SrLaCu2As2 in P-3m1, Ba substituting for Sr, 1 in 4 by r2SCAN+SOC (remark: doubtful: it includes the strain energy of another functional's geometry) => substitution energy 0.25 eV